| Compound | Space group | Case | Functional | Remark | E_surf [J/m2] |
|---|---|---|---|---|---|
| La5Au2 (001) surface | C2/c | - | r2SCAN | - | 0.84 |
| Zr5Cu6 | Cmmm | (151) surface | r2SCAN | - | 1.73 |
| ordered Ga0.75Al0.25P (001) surface | I-42m | - | r2SCAN+rVV10 | - | 1.38 |
| ScHf6N | C2/c | (001) surface | r2SCAN | - | 1.92 |
| Mg2CdZn2Se5 | Imm2 | (100) surface | r2SCAN | - | 0.45 |
| Cd2ZnS3 (100) surface | Imm2 | - | r2SCAN | - | 0.46 |
| chalcopyrite BeSnP2 (110) surface | - | - | r2SCAN+rVV10 | - | 1.15 |
| B20 ReSi (111) surface | - | - | r2SCAN | - | 2.44 |
| Ni5Pt4 (211) surface | I4/mmm | - | r2SCAN | - | 2.05 |
| Zr2Fe3Al (20-23) surface | P63/mmc | - | r2SCAN | - | 2.32 |
| La5Ni2Al3 (111) surface | Cmcm | no spin | r2SCAN | - | 0.95 |
| Ba8Zr3Sb4O24 (0001) surface | P-3m1 | - | r2SCAN | - | 0.70 |
| γ-In2Se3 (10-11) surface | - | - | r2SCAN+rVV10 | - | 0.47 |
| BiSiTe3 (0001) surface | P-31m | - | r2SCAN+rVV10 | - | 0.13 |
| Nb11W5 (110) surface | Pm-3m | - | r2SCAN | - | 2.60 |
| Ag2CdSnTe4 (100) surface | I-4 | - | r2SCAN | - | 0.36 |
| La3Ir | Pnma | (021) surface | r2SCAN | - | 0.81 |
| Ba3BP3O12 | Ibca | (001) surface | r2SCAN | - | 0.34 |
| BaSi2B2O8 (101) surface | Pnma | - | r2SCAN | - | 0.84 |
| BeGeAsP (221) surface | Cc | - | r2SCAN | - | 1.08 |
| TiSn2O4 | P42/mbc | (110) surface | r2SCAN+rVV10 | - | 0.42 |
| CaZrSi2O7 (20-1) surface | C2 | - | r2SCAN+rVV10 | may be polar | 1.97 |
| Ca3GeO | Pnma | (010) surface | r2SCAN | may be polar | 1.12 |
| HfCuSi (013) surface | Pnma | - | r2SCAN | - | 2.07 |
| MnFe2Ge2 (101) surface | Pmma | - | r2SCAN | - | 1.44 |
| InSb2Te | P4/mmm | (001) surface | LDA | - | 0.44 |
| Zr3TlO | Cmcm | (001) surface | r2SCAN | - | 1.56 |
| Ba2CdAsP (130) surface | Cmc21 | - | r2SCAN | - | 0.56 |
| Nb2Cr2C3 (10-17) surface | R-3m | - | r2SCAN | - | 1.69 |
| Sr2AlNbO6 (100) surface | Fm-3m | - | r2SCAN+rVV10 | - | 1.58 |
| TiMo7 (001) surface | P4/mmm | - | r2SCAN | - | 3.42 |
| CaZnBi2 (101) surface | I4/mmm | - | r2SCAN | perhaps lowered by a distortion | 0.40 |